Computed values

r²SCAN+rVV10//rev-vdW-DF2 predicts that OH* → H* + O* on Ir(100) (remark: the same calculation in rev-vdW-DF2 missed its lab check) has a forward barrier E$_{a}$,fwd, referenced to the adsorbed reactant of 0.94 eV.
PBEsol on rescaled r²SCAN geometries gives the Ru-O pair (Ru on Rh's site and interstitial O) in Rh in Fm-3m (108-site supercell, 4.20 Å apart, sharing 1 host neighbour, O beside 4 Rh) (remark: not checked against measurements) a binding energy E$_{b}$ (positive values indicate an attractive interaction) of 0.040 eV.
DFT-HSE06 predicts that a Sr substitutional on Al ($\mathrm{Sr_{Al}}$) in ordered Ga$_{0.25}$Al$_{0.75}$P in P-43m (an ordered alloy) (remark: not checked against measurements) has a zero-phonon line (ZPL) for electron capture at q = 0 of 1.63 eV, a reorganization energy for electron capture by the q = 0 defect of 0.25 eV, an average phonon energy for electron capture in charge state 0 of 33 meV, a classical NMP barrier (e⁻ capture, initial charge state 0) of 1.93 eV, a PL band maximum ħω_max for radiative capture of a CBM electron in charge state 0 of 1.38 eV and an emission FWHM at room temperature for electron capture in charge state 0 of 0.28 eV.
PBEsol on HSE06 geometries gives the Mg–P complex ($\mathrm{Mg_{In}}$–$\mathrm{P_{In}}$) in zinc-blende InP (charge 0, spin 1/2, about C1 symmetry, nucleus: P with 1 P at 2.27 Å and 3 In at 2.61 to 2.65 Å, 4.05 Å from the atom with the most spin) (remark: the isotropic part lacks core polarization; in a test radical the isotropic part was over 25% off the all-electron value) an isotropic ³¹P hyperfine coupling constant of 133 MHz and a b(³¹P) (A∥ = a + 2b) of 20.0 MHz.
r²SCAN-D4//ωB97X-D3(BJ) predicts that the gas-phase dissociative ionization e⁻ + Sc(NH2)(OEt)2 → Sc(OEt)2⁺ + NH2 + 2 e⁻ (remark: not checked against measurements) has a thermochemical threshold at 0 K of 9.57 eV.
HSE06 on r²SCAN geometries gives an O atom (bonded to 2 Ga and 1 Zn; 2.94 Å from the defect) at interstitial H (charge +1; as a hydroxyl; nearest metals Ga at 2.4 Å, Ga at 2.6 Å, Ga at 2.8 Å, In at 3.1 Å and Zn at 3.1 Å) in amorphous indium gallium zinc oxide with an atomic ratio of In:Ga:Zn = 2:1:1 (remark: such values missed their lab check; a learned potential made the glass; the sign means little, as η is near 1) a ¹⁷O quadrupole coupling constant (C_Q) of 4.70 MHz.
r²SCAN+rVV10 gives P21/c Hf$_{0.5}$Zr$_{0.5}$O$_{2}$ with 6.25% of the cations replaced by Mg and 6.25% by W (stress-free, one quasi-random Hf14Zr14Mg2W2O64 cell) (remark: not checked against measurements) a ΔE vs. Pca2_1 of -32.9 meV per formula unit.
LAK on r²SCAN geometries predicts that a Ga atom (bonded to 5 O; 3.32 Å from the defect) at an O vacancy (charge +2; the missing O was bonded to 1 In, 1 Ga and 1 Zn; nearest metals Ga at 2.1 Å, Zn at 2.1 Å, In at 2.2 Å, Ga at 3.1 Å and Ga at 3.3 Å) in amorphous In-Ga-Zn oxide (In:Ga:Zn = 3:2:1) (remark: such values missed their lab check; a learned potential made the glass) has a C_Q (e²qQ/h) of ⁷¹Ga of -23.4 MHz.
DFT-r2SCAN predicts that an O atom (bonded to 1 In and 2 Zn; 3.01 Å from the defect) at an O vacancy (charge 0; the missing O was bonded to 2 In, 1 Ga and 1 Zn; nearest metals In at 1.8 Å, Zn at 1.9 Å, In at 2.3 Å, Zn at 3.2 Å and Ga at 3.2 Å) in amorphous indium gallium zinc oxide with an atomic ratio of In:Ga:Zn = 1:3:2 (remark: such values missed their lab check; a learned potential made the glass; includes a lasting rearrangement of the glass) has a ¹⁷O quadrupole coupling constant (C_Q) of 5.78 MHz and a quadrupolar asymmetry parameter η$_{Q}$ of 0.52.
TASK on r²SCAN geometries gives the P-4m2 phase of GaAlAs$_{2}$ with zinc substituted for 6.25% of its gallium atoms (6.8×10²⁰ dopants per cm³) (ordered alloy, periodic array of neutral dopants, at the undoped r2SCAN lattice, no spin-orbit coupling) (remark: the same calculation in HSE06 missed its lab check) a free-hole optical mass m$_{opt}$ of 0.489 mₑ and an unscreened plasma energy ħω_p of 1.39 eV.
PBEsol ΔSCF on r²SCAN+rVV10 geometries predicts that a surface Pt atom (bonded to H and 9 Pt, and to Si of the adsorbate; 0.1 Å above the adsorbate-free surface's top heavy atom; one of 2 alike) beside reacted SiH4 (split into SiH (on Pt) and 3 × H (on Pt)) on bare Pt(111) (coverage 0.94 per nm²) (remark: its lab check passed, but had no case like this; other products may be lower) has an E$_{B}$(Pt 4f7/2) (E$_{F}$ = 0, calibrated to one experimental line) of 71.49 eV and a Pt 4f7/2 CLS relative to the substrate component of 0.43 eV.
DFT-PBEsol predicts that a 3-atom Mg cluster on θ-TaN(0001), with a full layer of NH in the places of the next N (remark: an idealized termination; the same calculation in r2SCAN+rVV10 missed its lab check; reactions weren't searched for, so a lower one may exist) has a relative energy of the surface-bond-cleaving geometry versus the lowest-lying intact geometry of -1.34 eV.
TASK on r²SCAN geometries predicts that heavily Ge-doped ZnO (P6₃mc) at a doping level of 8.8×10²⁰ cm⁻³ (2.08% of Zn replaced) (periodic array of neutral dopants, at the undoped r2SCAN lattice, site symmetry 3m, no spin-orbit coupling) (remark: the same calculation in HSE06 missed its lab check) has an optical bandgap increase with E$_{F}$ raised rigidly in the undoped host bands to give the same electron count of 1.584 eV, a rigid-band conductivity effective mass of the pure host at the same free-electron density of 0.506 mₑ and an unscreened plasma energy of the undoped host in the rigid-band approximation at the same electron concentration of 2.19 eV.
DFT-PBEsol gives Pt2Si in I4/mmm (in tension along [001], other stresses relaxed) (remark: the same calculation in r2SCAN missed its lab check; in r2SCAN an instability sets in before the peak) a theoretical tensile strength, taken at the first true-stress peak of 34.4 GPa.
LAK on r²SCAN geometries predicts that an O atom (bonded to 2 Ga and 1 Zn; 3.08 Å from the defect) at interstitial H (charge +1; as a hydroxyl; nearest metals Ga at 2.3 Å, Ga at 2.6 Å, In at 2.7 Å, Zn at 3.0 Å and Ga at 3.2 Å) in amorphous indium gallium zinc oxide with an atomic ratio of In:Ga:Zn = 1:4:1 (remark: such values missed their lab check; a learned potential made the glass; the sign means little, as η is near 1) has a ¹⁷O quadrupole coupling constant (C_Q) of 4.45 MHz.
DFT-PBEsol gives the band of the umbrella of CH3 bonded to C (mixed with the wag of CH2 bonded to C and N; 2 modes per cell) at the reacting site before the step O-H* + (O)2Hf(NEtMe)2* → (O)3Hf(NEtMe)* + HNEtMe (earlier: Hf(NEtMe)4 binds at O-H and loses NEtMe as HNEtMe, then the grafted group loses NEtMe as HNEtMe to another O-H) on amorphous SiO$_{2}$ slab bearing 4.1 OH per square nanometer of surface (1.5 nm² cell) (remark: not checked against measurements; one small patch, and a learned potential made the glass; rough, from few k-points) a sum of the two in-plane components of the infrared intensity per cell of 5.3 km/mol.